With harmonic transition-state theory on r2SCAN+rVV10//rev-vdW-DF2, we obtain for the reaction Ir(acac)(CO)2* + O* → Ir(CH3C(O)CC(CH3)O)(CO)2* + OH* on Ir(111) precovered with 5.0 O per nm² (1.61 nm² cell, acac: acetylacetonate) (remark: the same calculation in rev-vdW-DF2 missed its lab check on clean surfaces' barriers; may be too fast, as any rise to the separated fragments isn't counted) a log10 of the forward rate constant in s⁻¹ (200 °C, per site at unit coverages) of -5.4, a log10 of the forward rate constant in s⁻¹ (300 °C, per site at unit coverages) of -2.4 and a log10 of the forward rate constant in s⁻¹ (400 °C, per site at unit coverages) of -0.3. Calculations on the reaction H2* + Cl* → HCl* + H* on Rh(111) precovered with 4.0 Cl per nm² (1.01 nm² cell) with harmonic transition-state theory on rev-vdW-DF2 (remark: this method missed its lab check on clean surfaces' barriers; a stray imaginary mode, so a lower structure may lie near; DFT didn't follow the whole path) yield a log10 of the forward rate constant in s⁻¹ (200 °C, per site at unit coverages) of 6.3, a log10 of the forward rate constant in s⁻¹ (300 °C, per site at unit coverages) of 7.7 and a log10 of the forward rate constant in s⁻¹ (400 °C, per site at unit coverages) of 8.6. Calculations on the surface reaction Ta(NH₃)F₃* → TaF₃* + NH₃* on the N termination of ε-phase TaN(101̄1) with harmonic transition-state theory on optB88-vdW//rev-vdW-DF2 (remark: the same calculation in rev-vdW-DF2 missed its lab check on barriers) yield a log10 of the forward rate constant in s⁻¹ (200 °C) of 9.4, a log10 of the forward rate constant in s⁻¹ (300 °C) of 10.0, a log10 of the forward rate constant in s⁻¹ (400 °C) of 10.5 and a log10 of the backward rate constant in s⁻¹ (300 °C, per site at unit coverages) of 3.8. With harmonic transition-state theory on optB88-vdW//rev-vdW-DF2, we obtain for the reaction CCH₂OH* + O* → CCHOH* + OH* on the Ru(0001) surface (remark: the same calculation in rev-vdW-DF2 missed its lab check on barriers) a log10 of the forward rate constant in s⁻¹ (200 °C, per site at unit coverages) of -0.4, a log10 of the forward rate constant in s⁻¹ (300 °C, per site at unit coverages) of 2.0, a log10 of the forward rate constant in s⁻¹ (400 °C, per site at unit coverages) of 3.7 and a log10 of the backward rate constant in s⁻¹ (300 °C, per site at unit coverages) of 3.9. Calculations on the reaction Ru(Me-amd)2(CO)2* → Ru(CH3NC(CH3)NCH2)(Me-amd)(CO)2* + H* on Al-terminated RuAl(100) (Me-amd: N,N'-dimethylacetamidinate) with harmonic transition-state theory on RPBE//rev-vdW-DF2 yield a log10 of the forward rate constant in s⁻¹ (200 °C) of -2.6, a log10 of the forward rate constant in s⁻¹ (300 °C) of 0.1, a log10 of the forward rate constant in s⁻¹ (400 °C) of 2.0, a log10 of the backward rate constant in s⁻¹ (300 °C, per site at unit coverages) of -12.4 and a log10 of the reaction probability per collision from the gas (300 °C) of -21.7. Calculations on CH₃CCHCCH₂* dissociation to CH₂CCHCCH₂* + H* on the RhAl(110) surface exposing both Al and Rh with harmonic transition-state theory on rev-vdW-DF2 (remark: this method missed its lab check on barriers) yield a log10 of the forward rate constant in s⁻¹ (200 °C) of 9.6, a log10 of the forward rate constant in s⁻¹ (300 °C) of 10.1, a log10 of the forward rate constant in s⁻¹ (400 °C) of 10.5 and a log10 of the backward rate constant in s⁻¹ (300 °C, per site at unit coverages) of 8.4. Calculations on the reaction MoCl* → Mo* + Cl* on Mo(321) precovered with 7.2 Cl per nm² (1.11 nm² cell) with harmonic transition-state theory on RPBE//rev-vdW-DF2 (remark: the layer rearranges into a higher form than its reference, and a lower one may exist; an adsorbed state may be short-lived; the barrier may be far too high, as the path may not begin at the reactant's lowest pose; the saddle has no imaginary mode on a rigid slab; may be too fast, as any rise to the separated fragments isn't counted) yield a log10 of the forward rate constant in s⁻¹ (200 °C) of -0.1, a log10 of the forward rate constant in s⁻¹ (300 °C) of 2.2 and a log10 of the forward rate constant in s⁻¹ (400 °C) of 3.7. Calculations on the reaction TiHF* → TiF* + H* on N/Ti-terminated TiN(100) with harmonic transition-state theory on rev-vdW-DF2 (remark: this method missed its lab check on barriers) yield a log10 of the forward rate constant in s⁻¹ (200 °C) of -4.9, a log10 of the forward rate constant in s⁻¹ (300 °C) of -1.7, a log10 of the forward rate constant in s⁻¹ (400 °C) of 0.5 and a log10 of the backward rate constant in s⁻¹ (300 °C, per site at unit coverages) of 8.7.